First-principles data

## Pb₄SnSe₅ in I4/mmm
PET-OMat-S (machine-learned potential) results
average volume per atom: 29.6 Å³/atom